Simulation summary

Within PBE+D3(BJ), a two-dimensional structure of HfSTe (bilayer, parallel stacking, S over Te) is found to have a work function of 5.22 eV.